First-principles data

[r2SCAN+rVV10] TiHfSe3Te [No. 11], substitutional Bi on the Ti site (Bi(Ti)), 1 out of 4 (remark: doubtful: the average over energy may be far from the value at the Fermi level itself, and can even change the other way): density of states within about 0.4 eV of the Fermi level = 0.276 states/eV per atom
[r2SCAN] ZnRu5Ta4 [No. 123], neutral H interstitial (H(i)), 40-atom supercell: density of states within about 0.4 eV of the Fermi level = 0.720 states/eV per atom
[rVV10] ZrTaSe4 [P-3m1], S substituting for Se (next to 3 Ta), 1 in 16: density of states within about 0.4 eV of the Fermi level = 0.401 states/eV per atom
[MS-PBEl] VHf2Te6 [No. 2]: density of states within about 0.4 eV of the Fermi level = 0.346 states/eV per atom, spin polarisation near the Fermi level = 38.11 %, largest spin moment on one atom = 1.794 μB
[SOGGA] V3MoSe8 [No. 6], neutral B interstitial (B(i)), 24-atom supercell: density of states within about 0.4 eV of the Fermi level = 0.517 states/eV per atom, spin polarisation near the Fermi level = -0.85 %, net spin moment of the cell = 0.112 μB, largest spin moment on one atom = 0.037 μB
[PBEsol] Pd2CsF5 [No. 12] (remark: doubtful: it relaxed to a cell whose proportions differ from the given one's by over 8%): density of states within about 0.4 eV of the Fermi level = 0.527 states/eV per atom
[HSE12s] Cu2Pd3W [No. 123], substitutional Cr on the W site (Cr(W)), 1 out of 4: density of states within about 0.4 eV of the Fermi level = 0.400 states/eV per atom, spin polarisation near the Fermi level = -2.38 %, largest spin moment on one atom = 3.668 μB
[PBEsol] Zn8PtCa3 [No. 166], substitutional Cu on the Zn site (Cu(Zn)) (6-fold site), 1 out of 32: density of states within about 0.4 eV of the Fermi level = 0.431 states/eV per atom
[SG4] Y5NiPb3 [P63/mcm], neutral Pb-on-Y antisite (8-fold site), 36-atom cell: density of states within about 0.4 eV of the Fermi level = 0.701 states/eV per atom
[PBEsol] YMg2 [No. 141], substitutional Ta on the Y site (Ta(Y)), 1 out of 8: density of states within about 0.4 eV of the Fermi level = 0.956 states/eV per atom
[r2SCAN+D3(BJ)] 1T-titanium diselenide: density of states within about 0.4 eV of the Fermi level = 0.287 states/eV per atom
[GFN1-xTB (tight binding)] Ge10Si5C [P1], neutral Ge vacancy (site 5 of 10), 32-atom cell: density of states within about 0.4 eV of the Fermi level = 0.280 states/eV per atom